Computed values

[GGA-PBEsol] MgS3Se2Zn4 (No. 160), -0.8% (0001) biaxial strain: hole effective mass (harmonic mean over directions) = 0.356 m_0, strain-induced change in total energy = 1.266 meV per atom, average in-plane stress (tensile positive) = -1.080 GPa
[GGA-PBE] cubic BAs (F-43m): hole effective mass (harmonic mean over directions) = 0.232 m_0
[r²SCAN] NbO4Y (No. 115): hole effective mass (harmonic mean over directions) = 1.411 m_0
[GGA-PBE] Al2In2PSb3 (No. 25) (remark: doubtful: the gap is so narrow that the bands may be inverted): hole effective mass (harmonic mean over directions) = 0.063 m_0
[r²SCAN] CaHf2O5 (No. 63), under biaxial strain of +1.5% in the (001) plane, other dimensions fixed (remark: doubtful): hole effective mass (harmonic mean over directions) = 1.557 m_0
[MS2] O4SiTi (No. 150) (remark: doubtful): hole effective mass (harmonic mean over directions) = 2.331 m_0
[GGA-PBEsol] AlCsO4Si (No. 30): hole effective mass (harmonic mean over directions) = 4.797 m_0, ΔE relative to the Pna21 configuration = 86.88 meV per atom
[GGA-PBE] GaIn3SSe3, atomically thin sheet, biaxially strained in plane by -0.75% (remark: doubtful): hole effective mass (harmonic mean over directions) = 0.323 m_0
[optB88-vdW] C2SiZr (No. 186), uniaxial strain ∥ [0001]: -2.25%, transverse dimensions constant: hole effective mass (harmonic mean over directions) = 0.689 m_0
[GGA-PBEsol] Hf2O8TiZr (No. 82): hole effective mass (harmonic mean over directions) = 1.583 m_0
[r²SCAN] BrClO5Pb3W (No. 63), -2% (010) biaxial strain: hole effective mass (harmonic mean over directions) = 0.778 m_0, strain-induced change in total energy = 4.791 meV per atom, average in-plane stress (tensile positive) = -1.986 GPa
[LDA] ordered In0.5Al1.5O3 (No. 8), in the GaAl3O6 lattice (remark: doubtful): hole effective mass (harmonic mean over directions) = 0.978 m_0
[mBJ] AlGa2InO6 (No. 8): hole effective mass (harmonic mean over directions) = 3.617 m_0
[rev-vdW-DF2] beta-CK2O3 (remark: doubtful): hole effective mass (harmonic mean over directions) = 4.373 m_0
[LDA] BaCl2 (No. 62), -2.25% (100) biaxial strain: hole effective mass (harmonic mean over directions) = 1.149 m_0
[r²SCAN] ordered Al0.8In0.2N (No. 166): hole effective mass (harmonic mean over directions) = 0.647 m_0
[GGA-PBEsol] ZnGaAlO4 (Imma), -0.5% biaxial strain in the (001) plane: hole effective mass (harmonic mean over directions) = 1.536 m_0, strain-induced change in total energy = 0.466 meV per atom, average in-plane stress (tensile positive) = -1.270 GPa
[LDA] BGaP2 (No. 156) (remark: doubtful: the gap is so narrow that the bands may be inverted): hole effective mass (harmonic mean over directions) = 0.317 m_0
[r2SCAN+D3(BJ)] IIn (No. 63), -1.6% [010] uniaxial strain: hole effective mass (harmonic mean over directions) = 0.264 m_0
[SCAN] K2NbO6Ta (No. 225) (remark: doubtful): hole effective mass (harmonic mean over directions) = 1.474 m_0
[GGA-PBEsol] cubic perovskite Br3CsGe: hole effective mass (harmonic mean over directions) = 0.031 m_0
[GGA-PBE] B2O6PbSn (No. 148): hole effective mass (harmonic mean over directions) = 1.868 m_0
[GGA-PBEsol] Cd3MgS2Se2 (No. 156): hole effective mass (harmonic mean over directions) = 0.327 m_0
[GGA-PBEsol] BaSrHf2O6 (Amm2) (remark: doubtful): hole effective mass (harmonic mean over directions) = 1.266 m_0